formula & case & method & remark & initial-state In 1s binding-energy shift (relative to its element's mean in the defect-free film) [eV] & initial-state In 1s binding-energy shift (relative to the same atom without the defect) [eV] \\
\hline
amorphous InGaZnO₄ & In atom (bonded to 6 O; 3.79 Å from the defect) at interstitial H (charge -1; as a hydroxyl; nearest metals Zn at 2.4 Å, Ga at 2.4 Å, Zn at 2.7 Å, In at 3.1 Å and In at 3.3 Å) & r²SCAN & not checked against measurements; a learned potential made the glass; metals trap two of the electrons, and in HSE06 such forms are almost never as stable as charge +1; includes a lasting rearrangement of the glass; without the cell's charged background, about 0.2 eV higher per unit of positive charge; with the core hole its sign may differ & -0.07 & 0.19 \\